{"compound": "amorphous In-Ga-Zn-O (In:Ga:Zn = 3:1:2)", "system": "O atom (bonded to 3 In and 1 Zn at 2.00 to 2.24 Å), pristine, quenched model 1", "method": "r2SCAN with semicore states", "remark": "such values missed their lab check; a learned potential made the glass", "oxygen-17 quadrupolar coupling C_Q [MHz]": 1.69}